PET-OMAD-S (machine-learned potential) predicts that Ta7Ag6 in R-3m, #166 has an elastic constant C44 of 48.60 GPa, a Poisson's ratio (Hill average) of 0.353, a longitudinal speed of sound in a polycrystal of 4.304 km/s, a transverse speed of sound in a polycrystal of 2.050 km/s and an elastic Debye temperature of 266.4 K.

HSEsol gives Ca2SiSe4 in Cmmm a computed smallest direct gap of 0.798 eV and a median energy of the optical transitions of 6.143 eV.

MACE-MPA-0 (machine-learned potential) predicts that La2Co2Ga in R-3m, #166 has a volume of 24.2 Å³ per atom.

SCAN0 predicts that MgGa2Se3Te in C2, #5 (remark: doubtful: it includes the strain energy of another functional's geometry) has an energy relative to the P1 order with 50% unlike pairs of 8.045 meV/atom.

r²SCAN+D3(BJ) predicts that Hf2Sn3S4Se6 in P3m1, #156 has a computed band gap of 0.76 eV.

rev-vdW-DF2 gives CdN3 in P21/c (at 4 GPa) a computed smallest direct gap of 0.990 eV.

PET-OMat-S (machine-learned potential) gives Zr4Al in I4/mmm, #139 a volume of 21.8 Å³ per atom.

In the lab, Co (P63/mmc) shows a saturation moment per atom of 1.72 μB (bulk). DFT-HSE06 predicts that hcp Co in P63/mmc has a net magnetic moment of 1.85 μB per atom.

PET-OMat-S (machine-learned potential) predicts that Y4BiS3 in I4/mmm, #139 has a formation energy of -1.60 eV per atom.

DFT-r2SCAN gives B2 TiAu in Pm-3m (remark: without LO-TO splitting) a highest zone-center phonon frequency of 147 cm⁻¹.

rigid-ion Morse (force field) predicts that SrLi2O2 in I41/amd, #141 (remark: without LO-TO splitting) has a highest zone-center phonon frequency of 943 cm⁻¹.

PET-OMAD-S (machine-learned potential) gives TaIrCu4 in F-43m a volume of 12.4 Å³ per atom.

r²SCAN-L predicts that Bi2O2Te in I4/mmm (+1.5% shear strain between [100] and [001]) has an energy relative to the unstrained cell of 0.273 meV/atom and a shear stress of 0.361 GPa.

DFT-r2SCAN gives GaAl2Sb3 in P3m1, #156 (P3m1 order with 17% unlike pairs) a volume of 29.3 Å³ per atom.

DFT-PBEsol gives Sr2HfBiO6 in R3, #146 a density of 7.510 g/cm³, a mean distance to the nearest neighbour of 2.164 Å, a lattice constant a of 5.925 Å, a lattice constant c of 14.38 Å and a mean distance from the Sr site to its 6 nearest neighbours of 2.629 Å.

DFT-PBEsol gives NiMn2TiO6 in R3 (remark: without LO-TO splitting) a highest zone-center phonon frequency of 629 cm⁻¹.